{"formula": "Ba2SrCaS4", "sg": "P2/m", "case": "+2.25% uniaxial strain along [100], other dimensions held", "xc": "hybrid DFT (HSE06)", "lowest Γ-point phonon frequency excluding acoustic modes (imaginary reported as negative) [cm⁻¹]": 66.92}